DFT results

strontium diiodide (SrI2) [Fm-3m, no. 225] by HSE06@PBE -> calculated minimum vertical band gap 4.042 eV